First-principles data

| compound | symmetry | theory | result |
|---|---|---|---|
| NbOI2 | #5 | r2SCAN+rVV10 | wavenumber of the softest optical phonon 55 cm-1; max. Gamma-point phonon frequency (incl. LO/TO splitting) 742 cm-1 |
| MgSnS2 | #141 | r2SCAN+rVV10 | wavenumber of the softest optical phonon 44 cm-1; max. Gamma-point phonon frequency (incl. LO/TO splitting) 378 cm-1 |
| NaPt2Se3 | #166 | r2SCAN+rVV10 | wavenumber of the softest optical phonon 63 cm-1; max. Gamma-point phonon frequency (incl. LO/TO splitting) 232 cm-1; frequency of Na vibrating in phase with its periodic images 117 cm-1 |
| CsPbI3 | #194 | r2SCAN+rVV10 | wavenumber of the softest optical phonon -15 cm-1; highest vibrational frequency 125 cm-1 |